Formula; Space group; System; Theory; Remark; Surface energy [J/m²]
NbMo5(0 1 0) surface; Cmmm, No. 65; 13.3 Å slab; PBE; doubtful: it includes the strain energy of another functional's geometry; 2.91
δ′-dititanium nitride(0 0 1) surface; I4_1/amd, No. 141; 6.6 Å slab; rev-vdW-DF2; doubtful: it includes the strain energy of another functional's geometry; 2.14